DFT results

* single Ga adatom on the Pd(111) surface: DFT (PBEsol) nearest Pd neighbor distance at the minimum-energy binding site 2.42 Å, elevation above the unadsorbed surface's outermost atom at the energetically lowest site 1.82 Å, Bader charge at the most stable site 0.52 e, magnitude of the Hirshfeld atomic spin population N↑ − N↓ of the adatom at the minimum-energy site 0.00 μ_B, E(hcp) − E(fcc) -0.048 eV